Calculated properties

- missing As atom near the interface of Al2O3 on In0.5Ga0.5As(001) terminated by cations, cation-terminated In0.5Ga0.5As(001)/Al2O3, lower face, interface 2, 7.9 Å inside the In0.5Ga0.5As, 2 Ga + 2 In site coordination: TASK (remark: one site in one model; one charge is only metastable; the same calculation in HSE06 missed its lab check) thermodynamic charge transition level ε(+3/+2) referenced to the In0.5Ga0.5As valence band maximum -0.42 eV, thermodynamic charge transition level ε(+3/+1) referenced to the In0.5Ga0.5As valence band maximum -0.68 eV, thermodynamic charge transition level ε(+2/+1) referenced to the In0.5Ga0.5As valence band maximum -0.94 eV